Simulation summary

With RPBE//rev-vdW-DF2, we obtain for CH₃O adlayer on Al-terminated Ni₂Al₃(10-11) (supercell area of 1.21 nm²) (remark: not checked against measurements; the surface itself rearranges; at best metastable in rev-vdW-DF2; the program warned about an electronic state; may be far too high, as forms that rebuild the surface were set aside) a coverage-dependent average formation energy per adsorbate, θ = 12.4 nm⁻², relative to CH₄, H₂O and H₂ in the gas phase of 1.19 eV.

Calculations on an extra molybdenum atom in a bond-switched, ordinary-density glassy SiO₂ model (total cell charge +1, mean over cells of the lowest-energy site) with r2SCAN meta-GGA (remark: this method missed its lab check; the glass is a bond-switching model) yield a nearest-neighbor distance of Mo of 2.30 angstrom.

Calculations on GaP (F-43m) with C replacing 1.56% of the Ga atoms (3.9×10²⁰ cm⁻³) (periodically repeated neutral dopants, lattice constants fixed at the undoped r2SCAN values, no SOC) with LAK on r2SCAN geometries (remark: not checked against measurements) yield a calculated ΔEg on doping (host-like band edges) of -0.045 eV.

Calculations on tetragonal titanium trialuminide (TiAl₃) (space group I4/mmm) (D0_22 structure) with r2SCAN meta-GGA yield a Bader charge of Al at the site neighbouring 8 Al and 4 Ti of -0.30 e.

With r2SCAN meta-GGA, we obtain for Sb on Al's site in rhombohedral LaAlO3 (space group R-3c) (net spin 1 μB at charge +1 and 0 μB at charge 0) (remark: one charge is never the lowest (negative U)) a mass-weighted atomic displacement between the relaxed +1 and 0 charge states of 4.73 amu^½ Å and a maximum atomic displacement between charge states +1 and 0 of 0.46 angstrom.

Calculations on interstitial Li in MgZnSe2 (space group P-4m2) (an ordered alloy) with r2SCAN+rVV10 yield a Bader charge of the Li atom in charge state +1 of 0.87 e.

With HSE06 hybrid DFT, we obtain for polar o-ZrO₂ co-doped on the cation sublattice with Si (3.12%) and Sn (3.12%) (no applied stress, random alloy modelled by one Zr₃₀SiSnO₆₄ SQS, single-domain, axis convention: 1 the longest axis, 3 parallel to P on the fluorite-referenced branch) (remark: not checked against measurements) an e33 of -1.85 C/m2, an e31 of -2.63 C/m2, an e32 of -2.00 C/m2, an e15 of -0.48 C/m2 and an e24 of 0.73 C/m2.

Calculations on a Ga atom (bonded to 4 O at 1.81 to 1.98 Å) in amorphous indium gallium oxide with an atomic In:Ga ratio of 1:5 (quenched sample no. 3, free of defects) with r2SCAN with semicore states (remark: such values missed their lab check; a learned potential made the glass) yield a ⁷¹Ga QCC (C_Q) of -26.8 MHz.

Calculations on the removal of one surface atom as GeH4(g) on 4.9 H atoms nm⁻² on initially bare Si₀.₅Ge₀.₅(100) with p(2×2) buckled dimers (1.23 nm² supercell) with HSE06//r2SCAN+rVV10 (remark: not checked against measurements; an upper bound; one random arrangement of the alloy) yield a removal energy at the easiest site found, with any ligands taken from the surface of 5.12 eV.

With r2SCAN on r2SCAN+rVV10 geometries, we obtain for a surface Y atom (bonded to 5 O and F, and to O of the adsorbate; 1.2 Å below the adsorbate-free surface's top heavy atom) beside reacted MoO2Cl2 (split into ClMoO2 (on O and Y) and Cl (on Y)) on fluorinated bixbyite Y2O3(111), with 3.1 bridging F per nm² (coverage 0.52 per nm²) (remark: other products may be lower) a ground-state QTAIM charge of Y of 2.22 e and a Bader atomic charge q(Y) in the core-hole final state, hole charge counted of 2.54 e.

With DD-RSH-CAM, we obtain for bismuth incorporated on the antimony sublattice (BiSb) in orthorhombic diantimony triselenide (4c site, 6-fold coordinated by selenium, average site–Se distance 2.95 Å) (remark: spin-orbit coupling matters here, and is left out; a charge may not be stable) an ε(2+/0) − Ev of 0.13 eV and an Ec − ε(2+/0) of 1.24 eV.

Calculations on the reaction Rh(MeCp)(chd)* → Rh(chd)* + (MeCp)* on Rh(111) precovered with 7.6 CO per nm² (1.57 nm² cell, chd: 1,3-cyclohexadiene) with harmonic transition-state theory on r2SCAN+rVV10//rev-vdW-DF2 (remark: the same calculation in rev-vdW-DF2 missed its lab check on clean surfaces' barriers; the saddle is mainly another motion than the bond's breaking; the slab's lower magnetic state isn't used; may be too fast, as any rise to the separated fragments isn't counted) yield a log10(k1/s⁻¹), forward step, T = 200 °C of 8.9, a log10(k1/s⁻¹), forward step, T = 300 °C of 9.5 and a log10(k1/s⁻¹), forward step, T = 400 °C of 9.9.